monoclinic Ga$_{2}$Si$_{2}$O$_{7}$ (C2/m, #12) | hybrid DFT (HSE06) | E$_{form}$: -2.46 eV/atom